Relaxed structures from a DFT study of Ca on Ga's site at the threading screw (c-type) dislocation in GaN (P63mc)

They can include metastable forms and reference structures, such as a clean host or a free molecule. Learned potentials proposed many of the starting structures, and made any amorphous part.

The defect in the dipole's cell (CaGa335N336, charge +1), relaxed in r2SCAN:
672
Lattice="17.5781 -19.2567 2.5678 20.6375 19.2567 -2.5087 0 0 10.3674" pbc="T T T"
N 15.379 13.296 -1.374
N 16.966 10.533 -1.333
N 23.312 10.565 -1.31
N 24.893 13.331 -1.298
N 20.137 10.554 -1.244
N 18.544 13.312 -1.182
N 21.72 13.324 -1.161
N 23.29 16.094 -0.992
Ga 13.749 8.69 -0.91
Ga 26.519 8.739 -0.902
N 20.115 16.082 -0.942
Ga 15.346 11.441 -0.788
Ga 15.344 5.945 -0.658
Ga 24.916 5.999 -0.695
Ga 16.941 8.697 -0.681
Ga 23.326 8.731 -0.676
Ga 24.923 11.481 -0.74
Ga 20.133 8.718 -0.601
Ga 18.535 11.456 -0.614
Ga 21.73 11.47 -0.6
Ga 16.937 14.198 -0.559
Ga 18.54 5.96 -0.512
Ga 21.727 5.983 -0.522
Ga 20.128 14.209 -0.455
Ga 23.321 14.222 -0.512
Ga 23.313 3.257 -0.357
N 4.248 3.239 -0.251
Ga 16.952 3.21 -0.33
Ga 20.141 3.221 -0.285
Ga 18.524 16.95 -0.228
Ga 21.707 16.963 -0.222
Ga 12.195 0.462 0.017
Ga 15.38 0.465 -0.011
Ga 18.562 0.467 0.001
Ga 21.732 0.473 0.014
Ga 24.838 0.538 -0.03
N 32.829 3.218 0.004
N 7.495 3.228 0.058
N 9.262 0.387 0.232
Ga 2.636 2.287 0.232
Ga 23.374 -2.266 0.403
Ga 5.829 2.285 0.352
Ga 34.474 2.263 0.393
N 28.262 -3.186 0.522
Ga 13.823 -2.282 0.477
N 9.052 5.948 0.505
N 31.258 6.003 0.456
N 29.664 3.317 0.595
Ga 26.55 -2.315 0.736
Ga 31.281 2.291 0.676
N 10.62 8.701 0.704
N 29.659 8.741 0.722
Ga 24.968 -5.031 0.819
N 8.945 -3.142 0.769
N 10.739 3.212 0.807
Ga 32.885 5.04 0.842
N 7.428 -5.92 0.91
Ga 12.242 -5.018 0.901
Ga 10.632 -2.241 0.932
Ga 9.051 2.383 0.871
Ga 7.394 5.029 0.874
N 28.071 5.983 0.91
N 12.221 5.942 0.974
N 13.793 8.694 1.045
Ga 10.651 -7.761 1.132
Ga 26.564 -7.792 1.099
N 26.484 8.74 1.054
Ga 28.148 -5.027 1.232
N 31.387 -3.181 1.183
Ga 8.985 7.774 1.156
N 15.386 11.445 1.165
N 24.897 11.5 1.215
N 5.811 -3.162 1.31
N 26.537 3.17 1.311
Ga 29.743 5.103 1.296
N 15.371 5.919 1.298
N 24.909 5.958 1.262
N 16.962 8.689 1.273
N 23.314 8.723 1.279
N 18.549 11.467 1.339
Ga 9.061 -4.979 1.355
N 28.755 0.61 1.357
N 13.798 3.136 1.436
Ga 10.582 5.021 1.392
N 18.549 5.935 1.442
N 21.721 5.963 1.433
N 20.134 8.713 1.352
N 21.723 11.481 1.354
N 16.97 14.226 1.395
N 23.305 14.254 1.443
Ga 7.476 -7.763 1.488
Ga 29.738 -7.805 1.463
N 34.521 -3.176 1.535
Ga 12.162 7.781 1.542
Ga 28.114 7.823 1.529
N 20.134 14.237 1.498
Ga 29.738 -2.272 1.561
N 16.968 3.165 1.626
N 23.306 3.23 1.596
Ga 31.325 -5.063 1.711
N 7.16 -0.37 1.658
N 20.145 3.183 1.67
Ga 13.756 10.527 1.658
Ga 26.521 10.575 1.705
N 18.541 16.992 1.725
N 21.709 17.002 1.732
Ga 5.874 -5.027 1.778
N 4.163 -0.39 1.803
Ga 28.26 2.46 1.755
Ga 26.533 5.066 1.796
Ga 15.346 7.777 1.842
Ga 24.932 7.816 1.835
Ga 7.396 -2.251 1.883
N 1.024 -0.411 1.855
N 32.904 -0.393 1.892
N 36.076 -0.417 1.93
N 29.631 -0.218 1.909
N 15.405 0.394 1.944
N 24.794 0.502 1.861
Ga 13.75 5.024 1.868
Ga 16.949 10.525 1.897
Ga 23.333 10.562 1.92
Ga 15.365 13.255 1.856
Ga 24.927 13.322 1.931
N 12.245 0.289 1.973
N 18.569 0.417 1.955
N 21.727 0.424 1.965
Ga 18.542 7.79 1.995
Ga 21.733 7.814 1.994
Ga 20.138 10.548 1.987
Ga 18.542 13.284 2.048
Ga 12.227 2.218 2.052
Ga 16.948 5.039 2.094
Ga 23.325 5.085 2.074
Ga 21.733 13.301 2.068
Ga 4.249 -2.279 2.185
Ga 32.918 -2.312 2.182
N 2.619 2.35 2.188
Ga 20.141 5.053 2.155
Ga 23.322 16.057 2.235
N 15.4 -16.031 2.307
N 18.61 -16.025 2.251
N 17.012 -2.339 2.275
N 20.202 -2.332 2.261
Ga 8.803 0.342 2.307
Ga 15.377 2.286 2.314
Ga 24.882 2.33 2.252
N 5.804 2.38 2.301
Ga 20.129 16.038 2.286
N 13.833 -2.362 2.429
N 23.409 -2.324 2.358
Ga 18.557 2.298 2.39
Ga 21.739 2.307 2.38
N 34.445 2.336 2.353
N 17.003 -13.29 2.501
N 20.212 -13.287 2.511
N 18.61 -5.075 2.485
N 21.807 -5.069 2.543
N 13.799 -13.286 2.648
N 18.608 -10.551 2.605
N 17.01 -7.814 2.627
N 20.211 -7.811 2.62
N 15.417 -5.08 2.58
Ga 2.605 0.462 2.589
Ga 5.717 0.474 2.582
N 31.237 2.386 2.645
N 23.426 -13.291 2.693
N 15.406 -10.551 2.679
N 21.814 -10.551 2.687
N 26.657 -2.414 2.667
Ga 13.839 -0.46 2.749
Ga 16.993 -0.455 2.696
Ga 20.157 -0.45 2.698
Ga 23.346 -0.418 2.711
Ca 26.804 -0.147 2.674
Ga 34.514 0.439 2.703
Ga 37.667 0.452 2.672
Ga 17.022 -16.975 2.805
N 13.815 -7.811 2.788
N 23.409 -7.811 2.766
N 24.996 -5.067 2.768
Ga 31.458 0.529 2.757
N 8.964 2.269 2.827
N 7.422 5.059 2.827
N 32.846 5.074 2.798
N 25.017 -10.553 2.924
N 12.21 -10.523 2.899
N 12.23 -5.089 2.854
N 10.676 -2.421 2.892
Ga 18.61 -3.205 2.977
Ga 21.798 -3.193 3.018
Ga 4.204 3.212 2.976
Ga 15.425 -14.224 3.124
Ga 18.611 -14.222 3.06
Ga 21.795 -14.222 3.148
N 10.609 -7.766 3.089
N 26.603 -7.8 3.054
Ga 15.44 -3.21 3.063
Ga 10.714 -0.535 3.103
N 9.031 7.764 3.114
Ga 17.018 -11.47 3.235
Ga 20.201 -11.469 3.241
Ga 17.024 -5.961 3.202
Ga 20.203 -5.955 3.186
N 28.216 -5.069 3.186
Ga 25.005 -3.17 3.224
Ga 32.885 3.205 3.225
Ga 15.431 -8.716 3.337
Ga 18.612 -8.714 3.257
Ga 21.792 -8.714 3.329
Ga 23.379 -5.954 3.327
N 9.007 -4.988 3.316
Ga 7.378 3.178 3.271
N 29.632 5.008 3.26
Ga 13.833 -11.46 3.381
Ga 23.384 -11.471 3.407
N 29.788 -7.805 3.419
N 7.431 -7.749 3.445
Ga 13.852 -5.969 3.378
Ga 12.3 -3.238 3.359
N 10.627 4.969 3.354
Ga 24.972 -8.716 3.549
N 29.904 -2.411 3.501
N 12.204 7.75 3.5
N 28.068 7.792 3.485
Ga 12.243 -8.69 3.562
Ga 26.55 -5.953 3.627
N 13.791 10.525 3.614
Ga 10.663 -11.434 3.669
Ga 10.654 -5.927 3.719
N 31.404 -5.074 3.66
N 5.841 -4.978 3.736
Ga 28.143 -3.225 3.73
N 27.957 2.138 3.716
Ga 8.979 5.921 3.729
Ga 31.291 5.947 3.69
N 26.487 10.564 3.661
N 7.426 -2.17 3.842
N 13.796 4.984 3.826
N 26.472 5.01 3.75
N 15.378 7.762 3.797
N 24.901 7.793 3.789
N 15.376 13.301 3.808
Ga 9.063 -8.682 3.89
Ga 28.147 -8.72 3.883
Ga 29.615 3.178 3.876
N 18.554 7.779 3.948
N 21.726 7.793 3.947
Ga 10.571 8.691 3.931
Ga 29.7 8.725 3.949
N 16.965 10.535 3.851
N 20.138 10.553 3.94
N 23.313 10.56 3.874
N 24.893 13.329 3.886
Ga 9.078 -3.161 3.974
N 12.241 2.175 3.997
Ga 10.565 3.135 4
N 16.968 5.01 4.049
N 23.31 5.032 4.028
N 18.542 13.314 4.002
N 21.719 13.323 4.023
Ga 29.742 -5.982 4.06
Ga 7.476 -5.924 4.138
N 32.977 -2.269 4.132
N 4.251 -2.232 4.141
N 20.142 5.025 4.108
Ga 28.101 5.971 4.137
N 24.882 2.243 4.22
Ga 12.154 5.927 4.201
N 20.111 16.083 4.242
N 23.289 16.093 4.192
Ga 29.797 -0.687 4.272
N 15.382 2.245 4.268
N 18.559 2.263 4.345
N 21.729 2.27 4.336
Ga 13.75 8.69 4.274
Ga 26.519 8.73 4.283
Ga 31.373 -3.299 4.415
Ga 15.345 11.445 4.394
Ga 24.924 11.477 4.444
Ga 5.895 -3.173 4.535
N 2.643 0.501 4.542
N 5.847 0.535 4.514
Ga 26.509 3.206 4.523
Ga 15.344 5.945 4.526
Ga 24.925 5.975 4.491
Ga 16.941 8.698 4.502
Ga 23.33 8.723 4.508
N 37.673 0.491 4.626
Ga 20.135 8.715 4.583
Ga 18.535 11.456 4.569
Ga 21.731 11.468 4.584
Ga 16.933 14.202 4.625
N 13.773 -0.51 4.705
N 16.971 -0.493 4.651
N 20.149 -0.49 4.652
N 23.306 -0.495 4.68
N 31.333 0.412 4.701
N 34.5 0.481 4.657
Ga 13.742 3.197 4.659
Ga 18.541 5.96 4.671
Ga 21.733 5.974 4.664
Ga 20.127 14.209 4.728
Ga 23.321 14.221 4.672
N 17.005 -16.919 4.761
Ga 34.525 -3.239 4.763
Ga 23.328 3.227 4.824
N 18.594 -3.232 4.932
N 26.411 -0.57 4.924
Ga 7.506 -0.402 4.897
N 4.248 3.239 4.933
Ga 16.952 3.21 4.853
Ga 20.143 3.221 4.898
N 18.603 -14.177 5.014
N 15.389 -3.234 5.019
N 21.796 -3.234 4.976
Ga 4.259 -0.449 5.038
Ga 18.519 16.952 4.955
Ga 21.705 16.963 4.961
N 15.403 -14.183 5.079
N 21.801 -14.168 5.101
N 20.207 -5.97 5.14
Ga 1.061 -0.463 5.085
Ga 32.93 -0.52 5.12
N 10.463 -0.406 5.084
Ga 27.979 0.416 5.064
N 17.004 -11.444 5.188
N 20.206 -11.442 5.194
N 18.606 -8.707 5.21
N 17.001 -5.97 5.156
N 25.006 -3.25 5.187
Ga 36.099 -0.479 5.159
Ga 12.195 0.461 5.202
Ga 15.38 0.465 5.173
Ga 18.561 0.467 5.184
Ga 21.729 0.474 5.185
Ga 24.877 0.456 5.197
N 7.495 3.228 5.242
N 32.817 3.217 5.186
N 13.802 -11.444 5.335
N 15.402 -8.706 5.291
N 21.81 -8.712 5.283
N 13.793 -5.963 5.334
N 23.41 -5.979 5.284
N 12.163 -3.206 5.322
N 23.41 -11.452 5.361
N 9.262 0.387 5.416
Ga 2.636 2.288 5.416
Ga 15.425 -16.057 5.534
Ga 18.606 -16.05 5.48
N 12.196 -8.7 5.518
N 25.015 -8.722 5.506
Ga 17.003 -2.286 5.504
Ga 20.187 -2.284 5.488
Ga 5.829 2.286 5.536
N 10.605 -11.466 5.626
N 26.617 -5.965 5.589
Ga 23.372 -2.284 5.57
Ga 34.471 2.264 5.574
N 31.235 5.969 5.644
Ga 17.015 -13.301 5.73
Ga 20.196 -13.297 5.74
N 10.588 -5.933 5.678
Ga 18.606 -5.038 5.715
N 28.249 -3.184 5.707
Ga 13.822 -2.283 5.661
N 9.052 5.947 5.689
Ga 18.607 -10.545 5.836
N 9.018 -8.698 5.846
N 28.197 -8.732 5.84
Ga 20.201 -7.792 5.85
Ga 15.423 -5.038 5.811
Ga 21.789 -5.038 5.771
N 29.578 3.206 5.812
Ga 13.836 -13.297 5.874
Ga 23.378 -13.304 5.919
Ga 15.425 -10.544 5.909
Ga 21.791 -10.548 5.917
Ga 17.017 -7.791 5.858
Ga 26.536 -2.279 5.865
Ga 31.272 2.282 5.852
N 10.62 8.7 5.888
N 29.655 8.734 5.905
Ga 13.832 -7.788 6.019
Ga 23.383 -7.798 5.995
N 29.791 -5.963 6.016
Ga 24.964 -5.04 5.99
N 8.944 -3.144 5.953
N 10.739 3.212 5.991
Ga 32.881 5.035 6.028
Ga 12.239 -10.54 6.128
N 7.427 -5.924 6.095
Ga 12.241 -5.02 6.086
Ga 10.631 -2.242 6.117
Ga 9.051 2.383 6.055
Ga 7.394 5.029 6.058
N 28.06 5.969 6.089
Ga 24.977 -10.56 6.151
N 12.222 5.942 6.158
N 13.792 8.693 6.229
N 26.484 8.734 6.238
Ga 10.648 -7.765 6.316
Ga 26.563 -7.794 6.28
Ga 8.984 7.773 6.34
N 15.389 11.437 6.347
Ga 28.143 -5.024 6.395
N 31.361 -3.162 6.361
N 24.904 5.954 6.445
N 24.897 11.498 6.399
Ga 9.06 -4.981 6.539
N 5.81 -3.163 6.494
N 26.503 3.165 6.491
Ga 29.712 5.049 6.466
N 15.372 5.918 6.482
N 16.964 8.686 6.456
N 20.137 8.708 6.536
N 23.314 8.721 6.461
N 18.55 11.464 6.523
N 21.723 11.48 6.537
Ga 29.737 -7.805 6.647
N 13.799 3.135 6.62
Ga 10.582 5.02 6.576
N 18.551 5.932 6.626
N 21.728 5.95 6.617
N 16.97 14.224 6.579
N 23.305 14.253 6.626
Ga 7.475 -7.767 6.672
N 34.51 -3.17 6.721
Ga 12.162 7.78 6.726
Ga 28.113 7.813 6.711
N 20.134 14.236 6.681
Ga 29.7 -2.265 6.769
N 7.16 -0.371 6.842
N 16.971 3.164 6.81
N 23.328 3.185 6.78
Ga 13.755 10.527 6.841
Ga 31.322 -5.052 6.886
N 20.152 3.178 6.854
Ga 26.521 10.571 6.888
N 18.54 16.992 6.908
N 21.708 17.001 6.916
Ga 5.874 -5.029 6.962
N 1.022 -0.411 7.04
N 4.162 -0.391 6.987
N 28.266 0.377 6.988
Ga 28.138 2.33 7.005
Ga 26.527 5.057 6.968
Ga 15.347 7.777 7.026
Ga 24.929 7.812 7.017
Ga 15.37 13.243 7.039
Ga 7.395 -2.252 7.066
N 32.885 -0.379 7.085
N 36.069 -0.414 7.116
N 15.408 0.393 7.128
N 18.579 0.416 7.14
N 21.755 0.422 7.143
Ga 13.751 5.024 7.052
Ga 16.951 10.52 7.081
Ga 23.333 10.56 7.103
Ga 24.927 13.32 7.114
N 12.247 0.289 7.157
N 24.934 0.419 7.182
Ga 12.228 2.218 7.236
Ga 18.544 7.787 7.179
Ga 21.736 7.806 7.177
Ga 20.139 10.545 7.17
Ga 18.543 13.282 7.231
N 29.542 -0.29 7.284
Ga 16.949 5.038 7.278
Ga 20.143 5.048 7.339
Ga 23.332 5.061 7.251
Ga 21.733 13.301 7.252
N 18.61 -16.024 7.435
Ga 4.248 -2.279 7.369
N 20.204 -2.332 7.445
Ga 32.901 -2.305 7.363
N 2.619 2.35 7.371
Ga 23.322 16.057 7.419
N 15.399 -16.03 7.491
N 17.013 -2.339 7.459
N 23.406 -2.339 7.531
Ga 8.803 0.342 7.49
Ga 15.379 2.286 7.498
Ga 24.923 2.32 7.45
N 34.449 2.34 7.534
N 5.804 2.38 7.485
Ga 20.129 16.038 7.47
N 13.833 -2.362 7.613
Ga 18.56 2.297 7.575
Ga 21.744 2.303 7.569
N 17.002 -13.29 7.684
N 20.212 -13.287 7.694
N 18.61 -5.075 7.668
N 21.807 -5.071 7.726
N 13.793 -13.289 7.831
N 18.608 -10.551 7.789
N 17.009 -7.815 7.811
N 20.211 -7.812 7.804
N 15.416 -5.081 7.764
Ga 2.604 0.461 7.773
Ga 5.717 0.474 7.765
N 31.247 2.426 7.836
N 23.425 -13.292 7.877
N 15.403 -10.552 7.862
N 21.814 -10.551 7.871
N 25.005 -5.063 7.948
N 26.637 -2.355 7.852
Ga 13.841 -0.46 7.933
Ga 16.998 -0.456 7.88
Ga 20.167 -0.45 7.882
Ga 23.326 -0.45 7.909
Ga 34.5 0.443 7.889
Ga 37.663 0.452 7.856
Ga 31.398 0.554 7.89
Ga 17.022 -16.974 7.988
N 13.812 -7.815 7.972
N 23.411 -7.809 7.95
N 12.229 -5.09 8.037
Ga 26.502 -0.456 7.95
N 8.964 2.269 8.01
N 7.422 5.059 8.011
N 32.855 5.086 7.983
N 25.016 -10.555 8.107
N 12.201 -10.535 8.083
N 10.676 -2.422 8.076
Ga 18.61 -14.221 8.243
N 26.601 -7.805 8.237
Ga 15.44 -3.21 8.247
Ga 18.61 -3.205 8.161
Ga 21.792 -3.199 8.205
Ga 4.205 3.212 8.159
Ga 15.423 -14.224 8.307
Ga 21.794 -14.222 8.331
N 10.607 -7.769 8.273
Ga 10.715 -0.535 8.287
N 9.031 7.765 8.297
Ga 17.017 -11.47 8.418
Ga 20.201 -11.468 8.425
Ga 18.611 -8.714 8.44
Ga 17.024 -5.962 8.385
Ga 20.202 -5.957 8.37
N 28.195 -5.071 8.357
Ga 24.975 -3.188 8.405
Ga 32.903 3.217 8.412
N 29.649 5.073 8.419
Ga 15.43 -8.717 8.521
Ga 21.793 -8.713 8.513
Ga 23.38 -5.954 8.51
N 9.007 -4.99 8.5
Ga 12.3 -3.239 8.542
Ga 7.378 3.178 8.454
N 10.627 4.969 8.538
Ga 13.831 -11.462 8.564
Ga 23.383 -11.472 8.59
N 7.431 -7.752 8.629
N 29.784 -7.805 8.603
Ga 13.851 -5.971 8.562
Ga 12.239 -8.697 8.745
Ga 24.97 -8.72 8.734
N 29.906 -2.512 8.72
N 12.204 7.75 8.684
N 28.071 7.809 8.668
Ga 26.547 -5.966 8.815
N 31.411 -5.096 8.836
N 13.791 10.524 8.797
N 26.487 10.571 8.844
Ga 10.653 -11.452 8.85
Ga 10.653 -5.929 8.902
N 5.841 -4.979 8.92
Ga 28.143 -3.257 8.938
N 26.469 5.06 8.925
Ga 8.979 5.922 8.913
Ga 31.306 5.978 8.866
N 7.425 -2.171 9.025
N 28 2.337 8.958
Ga 29.69 3.275 9.031
N 13.796 4.984 9.009
N 15.377 7.761 8.981
N 24.897 7.809 8.971
Ga 9.062 -8.687 9.073
Ga 28.146 -8.723 9.067
N 18.553 7.779 9.132
N 21.724 7.799 9.129
Ga 10.571 8.692 9.116
Ga 29.704 8.735 9.132
Ga 29.74 -5.982 9.24
Ga 9.078 -3.162 9.157
N 12.241 2.175 9.181
Ga 10.565 3.135 9.183
N 16.967 5.01 9.232
N 23.305 5.049 9.203
Ga 7.476 -5.926 9.322
N 32.971 -2.273 9.312
N 4.25 -2.232 9.324
Ga 29.79 -0.738 9.288
N 20.141 5.026 9.292
Ga 28.109 5.994 9.32
N 24.881 2.31 9.396
Ga 12.153 5.927 9.385
N 15.382 2.245 9.452
N 18.558 2.263 9.528
N 21.731 2.271 9.523
Ga 31.397 -3.338 9.617
Ga 5.895 -3.174 9.719
N 2.641 0.501 9.725
N 5.846 0.535 9.697
Ga 26.488 3.295 9.729
N 16.972 -0.493 9.833
N 20.152 -0.487 9.834
N 23.305 -0.501 9.843
N 34.481 0.479 9.841
N 37.667 0.49 9.809
Ga 13.742 3.197 9.843
N 17.007 -16.919 9.945
Ga 34.525 -3.238 9.944
N 13.773 -0.509 9.889
N 31.279 0.393 9.867
Ga 28.017 0.646 9.914
N 26.476 -0.427 9.968
N 18.597 -3.23 10.115
Ga 7.506 -0.402 10.081
N 18.604 -14.176 10.197
N 15.39 -3.232 10.203
N 21.805 -3.228 10.162
Ga 4.258 -0.449 10.221
N 15.407 -14.181 10.262
N 21.801 -14.168 10.285
N 17.003 -5.968 10.339
N 20.21 -5.968 10.324
Ga 1.058 -0.463 10.268
Ga 32.898 -0.518 10.292
Ga 36.089 -0.48 10.34
N 10.463 -0.406 10.267
N 17.006 -11.443 10.372
N 20.208 -11.44 10.378
N 18.608 -8.705 10.393
N 25.019 -3.221 10.364
N 23.411 -11.45 10.545
N 13.806 -11.438 10.519
N 15.404 -8.703 10.474
N 21.813 -8.708 10.467
N 13.795 -5.959 10.517
N 23.417 -5.968 10.466
N 12.164 -3.204 10.505
Ga 15.429 -16.056 10.718
Ga 18.607 -16.05 10.663
N 12.2 -8.692 10.7
N 25.016 -8.72 10.69
Ga 17.004 -2.285 10.688
Ga 20.19 -2.283 10.674
N 10.614 -11.442 10.805
N 26.619 -5.958 10.776
Ga 17.018 -13.3 10.914
Ga 20.197 -13.296 10.924
N 10.589 -5.929 10.861
Ga 18.608 -5.036 10.899
Ga 18.609 -10.544 11.02
N 9.02 -8.69 11.029
N 28.197 -8.731 11.024
Ga 17.019 -7.79 11.042
Ga 20.202 -7.79 11.034
Ga 15.425 -5.036 10.994
Ga 21.792 -5.034 10.957
Ga 13.844 -13.29 11.059
Ga 23.378 -13.304 11.103
Ga 15.428 -10.541 11.093
Ga 21.793 -10.546 11.101
Ga 13.835 -7.783 11.202
Ga 23.386 -7.793 11.18
N 29.792 -5.962 11.197
Ga 24.978 -10.558 11.336
Ga 12.246 -10.528 11.311
